Q: What does DFT-PBEsol give for a 2D sheet of SnSe?
A: The electron affinity is 3.53 eV.

Q: What does DFT (LDA) give for a 2D sheet of GaTe?
A: The ionisation energy is 5.18 eV.

Task: estimate the HSEsol result for a 2D sheet of Bi₂ScIn₃Sb₂Te₁₂.
Answer: calculated band gap 0.43 eV

Q: What does rigid-ion Morse (force field) give for ordered Mg₀.₅Zn₀.₅SiO₃ in R3, no. 146?
A: The bulk modulus B is 194 GPa.